1. AuIrTi [Cmcm, no. 63], 193Ir Mössbauer spectroscopy: r2SCAN δ(Ir) relative to metallic Ir 0.84 mm/s
2. IrMoV14 [P4/mmm, no. 123], 193Ir Mössbauer spectroscopy: r2SCAN δ(Ir) relative to metallic Ir 2.13 mm/s
3. IrNi2Pt3 [Cmmm, no. 65], 193Ir Mössbauer spectroscopy: r2SCAN δ(Ir) relative to metallic Ir -0.40 mm/s
4. ScIrGa2 [Cmcm], 193Ir Mössbauer spectrum: r2SCAN δ(Ir) relative to metallic Ir 0.61 mm/s
5. IrSbBr6 [C2], 193Ir Mössbauer spectrum: r²SCAN+rVV10 δ(Ir) relative to metallic Ir -1.98 mm/s
6. B4Ir4Pu [P4_2/n, no. 86], 193Ir Mössbauer spectroscopy: r2SCAN δ(Ir) relative to metallic Ir 0.14 mm/s
7. IrK2NaO4 [I-4, no. 82], 193Ir Mössbauer spectroscopy: r2SCAN δ(Ir) relative to metallic Ir 2.77 mm/s
8. BaF6Ir [R-3m, no. 166], 193Ir Mössbauer spectroscopy: r2SCAN δ(Ir) relative to metallic Ir -1.60 mm/s
9. IrMgO6Ru [P-31c, no. 163], 193Ir Mössbauer spectroscopy: r2SCAN δ(Ir) relative to metallic Ir -0.12 mm/s
10. Br6CsIrNi [P312, no. 149], 193Ir Mössbauer spectroscopy: r²SCAN+rVV10 δ(Ir) relative to metallic Ir -1.91 mm/s
11. Y2IrSn [P4/mmm], 193Ir Mössbauer spectrum: r2SCAN δ(Ir) relative to metallic Ir 1.51 mm/s
12. Co2Hf2Ir [P4/mbm, no. 127], 193Ir Mössbauer spectroscopy: r2SCAN δ(Ir) relative to metallic Ir 0.51 mm/s
13. Ir3NiSb12 [R-3, no. 148], 193Ir Mössbauer spectroscopy: r²SCAN+rVV10 δ(Ir) relative to metallic Ir -0.36 mm/s
14. IrPt4 [I4/m, no. 87], 193Ir Mössbauer spectroscopy: r2SCAN δ(Ir) relative to metallic Ir -0.70 mm/s
15. CaIr2TiV [I-4m2, no. 119], 193Ir Mössbauer spectroscopy: r2SCAN δ(Ir) relative to metallic Ir 3.00 mm/s
16. IrNaO6Rb3 [R-3c, no. 167], 193Ir Mössbauer spectroscopy: r2SCAN δ(Ir) relative to metallic Ir 2.48 mm/s